compound & space group & system & functional & result \\
\hline
Ba3Au & R-3m & - & DFT-r2SCAN & average volume per atom 55.1 A^3/atom \\
Nb4VC5 & C2/m & (110) surface, 8.8 Å film & DFT-r2SCAN & specific surface energy 3.19 J/m2 \\
ScTa$_2$Al$_4$ & I4/mmm & W substitutional on Sc, 1 out of 4 & r2SCAN+rVV10 & DOS near E$_F$ (about ±0.4 eV) 0.414 states/eV per atom \\
CoPtCu$_4$ & P-3m1 & - & HSE12s & calculated energy band gap 0.00 eV \\